DFT results

We ran r2SCAN+rVV10 on a surface Ge atom (bonded to H and 3 Si; 1.6 Å below the surface's top heavy atom) of (100) surface of Si0.5Ge0.5 with each dimer capped by OH at silicon and H at germanium, the groups alternating sides along the row (remark: one random arrangement of the alloy) and found that its bond length Ge-H is 1.54 Å, its shortest bond length Ge-Si is 2.40 Å and its longest bond length Ge-Si is 2.46 Å.

We ran r2SCAN+rVV10 on a surface Ge atom (bonded to H and 3 Ge; level with the surface's top heavy atom; one of 9 alike) of H-terminated Ge(111) (one H per top-layer Ge atom) and found that its bond length Ge-H is 1.54 Å and its bond length Ge-Ge is 2.44 Å.